Calculated properties

At the PBEsol+SOC level, AlMn5 (Cmmm) shows a calculated band gap Eg of 0.00 eV. According to PET-OMAD-S (machine-learned potential), ordered W0.2Mo0.8Rh (P4/mmm) has a K0 of 265 GPa. According to r²SCAN, vanadium replacing Nb in NbRb2Cl6 (Fm-3m) (site fraction 1/4) (remark: doubtful: the run may have ended in a false, metastable or unconverged electronic or spin state) has a ΔE_sub of -0.99 eV. According to HSEsol, the (110) surface of Ru2Ir3Zn (P4/mmm) (3.8 Å film) has a density of states within about 0.2 eV of the Fermi energy of 1.045 states/eV per atom. According to HSE, RbLiGeF6 (P312) has a calculated band gap Eg of 8.68 eV. According to PBE0-1/3, a neutral Sc-site vacancy (VSc) in In2ScN3 (Immm) (30 atoms per supercell) (remark: doubtful: the moment doesn't fit the electron count, so bands are partly filled on this k-mesh) has a calculated widest band gap in the vicinity of the Fermi level of 1.916 eV, a calculated E_LUMO − E_HOMO of 0.000 eV, a total spin moment per cell of 2.25 Bohr magnetons and a largest local spin magnetic moment μ_spin of 0.252 Bohr magnetons. At the rVV10 level, a sheet of TaPtS2Se2 (Cm) (1 layer) shows a cleavage energy Ecl of 0.48 J/m^2. At the MACE-MPA-0 (machine-learned potential) level, the (110) PtRhMo surface (I4mm) (5.8 Å thin film) shows a γ_surf of 2.50 J/m^2. At the r2SCAN+rVV10 level, the neutral H interstitial (H_i) in Al8Ni4Ca (C2/m) (26 atoms per supercell) shows a density of states within about 0.4 eV of the Fermi energy of 0.295 states/eV per atom. At the LDA level, Bi2Sc6SbSe3 (C2/m) shows a density of states within about 0.4 eV of the Fermi energy of 0.492 states/eV per atom and an excess enthalpy over a mechanical mixture of R-3m Sc2BiSe and R-3m Sc2SbSe of 1.624 meV atom⁻¹. At the PBEsol+DMFT level, a neutral Ni-site vacancy (VNi) (site 3 of 3) in Ni3PdSe6 (R3) (30 atoms per supercell) shows a largest persistent d-electron local moment in the paramagnet of 0.152 Bohr magnetons and a largest instantaneous d-shell magnetic moment of 1.097 Bohr magnetons. According to r²SCAN, GdVO3 (Pnma) (remark: not the ground state) has a magnetic moment of 1.80 μ_B/atom. According to HSE, the (100) GaCuPt4 surface (C2/m) (11.0 Å thin film) (remark: doubtful: it includes the strain energy of another functional's geometry) has a γ_surf of 1.78 J/m^2. At the r²SCAN level, Bi substituting for Ti in delta′-Ti2N (I41/amd) (1 in 20) shows a length of lattice vector c of 8.936 angstrom, an avg. dopant–NN distance (3 neighbors) of 2.608 angstrom and a ΔV_atom/V_atom of 3.602 %. According to vdW-DF3-opt2, a neutral S-site vacancy (VS) (site 2 of 5) in ordered Hf0.5Zr0.5S1.25Te0.75 (P1) (24 atoms per supercell) has a density of states within about 0.4 eV of the Fermi energy of 0.438 states/eV per atom. At the rVV10 level, neutral Co on the Mg site (CoMg) in CoRuTaMg (F-43m) (32 atoms per supercell) shows a density of states within about 0.4 eV of the Fermi energy of 0.423 states/eV per atom, a spin polarisation near the Fermi level of -12.99 %, a total spin moment per cell of 2.982 Bohr magnetons and a largest local spin magnetic moment μ_spin of 1.724 Bohr magnetons. According to r2SCAN+D3(BJ)-ATM, a neutral Be-site vacancy (VBe) in B2 TiBe (64 atoms per supercell) has a calculated E_LUMO − E_HOMO of 0.000 eV. At the r²SCAN level, a (110)-oriented film of Ga2In3Mg4 (roughly 8 angstroms thick, using the ordered phase's crystallographic axes, outermost indium atoms replaced by mercury) shows an E_vac − EF of 3.78 eV. According to HISS, CuY2O4 (Cmce) has a density of states within about 0.4 eV of the Fermi energy of 0.101 states/eV per atom. According to PBEsol+D3(BJ), the (110) SnAu surface (P4/mmm) (4.9 Å thin film) has a calculated band gap Eg of 0.00 eV. Experiment gives bulk SnAu (B8_1, P63/mmc) a band gap of 0 eV (a metal, no gap). At the r2SCAN+rVV10 level, a neutral Sn vacancy in Cs2BaSn2Te4 (C2/m) (27-atom cell) shows a calculated widest band gap in the vicinity of the Fermi level of 1.145 eV and a calculated E_LUMO − E_HOMO of 0.000 eV. At the r²SCAN level, the (100) Co5Ti surface (Cmmm) (5.2 Å thin film) (remark: doubtful) shows a mean NN distance of 2.456 angstrom, a film thickness t from the outermost nuclear positions of 3.693 angstrom and a min. internuclear distance of 2.398 angstrom. At the HSEsol level, the (010) In2Au3Sb surface (Cmcm) (7.4 Å thin film) (remark: doubtful: it includes the strain energy of another functional's geometry) shows a γ_surf of 0.73 J/m^2. At the r2SCAN+SOC level, neutral Rh on the Pd site (RhPd) in Cu6PdRh (P4/mmm) (32 atoms per supercell) shows a density of states within about 0.4 eV of the Fermi energy of 0.692 states/eV per atom.